{"compound": "PNTe", "space_group": "P-1", "method": "r²SCAN+rVV10", "mass density [g/cm³]": 4.65, "decomposition energy ΔEd (compound minus competing phases) [meV/atom]": 98, "E_coh per atom [eV/atom]": 3.76, "total density of states (TDOS) at EF [per eV per atom]": 0.02}
{"compound": "orthorhombic perovskite strontium plumbate", "method": "r2SCAN", "mass density [g/cm³]": 7.70, "decomposition energy ΔEd (compound minus competing phases) [meV/atom]": -21, "E_coh per atom [eV/atom]": 4.53, "observed": "density 7.79 g/cm³ (orthorhombic distorted perovskite)"}